Computed values

- Fr3IrF6 (Fm-3m), (110) surface, 6.8 Å film: PET-MAD-S 1.6 (machine-learned potential) (remark: doubtful: the cells may differ in a second way, such as a distortion that only some of them made, so their differences needn't come from the stated change) surface energy 0.2 J/m2
- HfNiSi3 (Cmmm), (1 0 0) surface plane, t_film = 7.7 Å: LDA (remark: doubtful: it includes the strain energy of another functional's geometry) surface energy 1.8 J/m2
- In3Ga2P4Sb (Cm), (0 1 0) surface plane, t_film = 4.1 Å: HISS (remark: doubtful: it includes the strain energy of another functional's geometry) surface energy 0.6 J/m2
- Y3ScIn4 (P4/mmm), (110) surface, 5.1 Å film: HSE12s calculated band gap 0.0 eV
- Sc4GaAlN2 (P-6m2), (11-20) surface, 6.4 Å film: HSE06 calculated band gap 0.0 eV
- LiInSi2O6 clinopyroxene, (0 0 1) surface plane, t_film = 5.1 Å: r2SCAN ionization energy 6.2 eV
- CsHSe (P21/m), (110) surface, 10.8 Å film: PBEsol ionization energy 4.2 eV
- La2AsTe (R-3m): r2SCAN density of states within about 0.2 eV of the Fermi level 0.441 states/eV per atom, mean Fermi velocity 5.387 10⁵ m/s
- Pb3SnS2Se2 (Cmmm): HLE16 calculated widest gap near the Fermi level 0.960 eV, calculated gap between filled and empty levels 0.960 eV
- Pr2Pt2In (P4/mbm): PET-OMat-S (machine-learned potential) bulk modulus 85 GPa
- Ag7Al (I4/mmm), (100) surface, 10.1 Å film: HSE06 (remark: doubtful) density of states within about 0.2 eV of the Fermi level 0.304 states/eV per atom
- IrPt (P4/nmm): HSE06 (remark: doubtful: the average over energy may be far from the value at the Fermi level itself, and can even change the other way) density of states within about 0.4 eV of the Fermi level 0.795 states/eV per atom